Calculated properties

We ran r2SCAN meta-GGA on Cu2ZnSiTe4 (I-4) and found that its theoretical energy band gap is 0.73 eV. In experiments on Cu2ZnSiTe4 (tetragonal, I-42m), the band gap is 1.47 eV. We ran r2SCAN meta-GGA on KSr$_{4}$Hf$_{3}$Ti$_{2}$ON$_{9}$ (#129) and found that its theoretical energy band gap is 1.32 eV. We ran HSEsol on YCu$_{3}$O$_{6}$ (#88) and found that its theoretical energy band gap is 2.15 eV. We ran B3LYP on TlNi$_{15}$AlSi$_{7}$O$_{32}$ (#8) and found that its theoretical energy band gap is 3.85 eV.